Calculated properties

According to ωB97X-D3(BJ), gaseous As2 (name: diarsenic) has a zero-point energy E$_{ZP}$ of 0.031 eV and a harmonic wavenumber (ω$_e$) of 501 1/cm.
At the ωB97X-D3(BJ) level, gaseous TeH(NHMe) (name: hydrido(methylamido)tellurium) shows a zero-point energy E$_{ZP}$ of 1.671 eV, a min. harmonic vib. freq. of 207 1/cm and a highest harmonic frequency ω$_{max}$ of 3599 1/cm.
According to ωB97X-D3(BJ), gaseous InMe(nBu) (name: butyl(methyl)indium) has a zero-point energy E$_{ZP}$ of 4.281 eV.
At the ωB97X-D3(BJ) level, gaseous Co(MeCp)2⁻ (triplet, anion of: bis(methylcyclopentadienyl)cobalt) shows a zero-point energy E$_{ZP}$ of 5.974 eV.
At the ωB97X-D3(BJ) level, gaseous Mo(CO)5(N2)⁺ (doublet, cation of: pentacarbonyl(dinitrogen)molybdenum) shows a zero-point energy E$_{ZP}$ of 1.319 eV.
At the ωB97X-D3(BJ) level, gaseous LaEtCl2⁻ (doublet, anion of: dichloro(ethyl)lanthanum) shows a zero-point energy E$_{ZP}$ of 1.737 eV.
At the ωB97X-D3(BJ) level, gaseous SnH2(PH3) (name: dihydrido(phosphine)tin) shows a zero-point energy E$_{ZP}$ of 1.062 eV, a min. harmonic vib. freq. of 119 1/cm and a highest harmonic frequency ω$_{max}$ of 2519 1/cm.
According to ωB97X-D3(BJ), gaseous AsClBr2 (name: dibromochloroarsine) has a zero-point energy E$_{ZP}$ of 0.090 eV.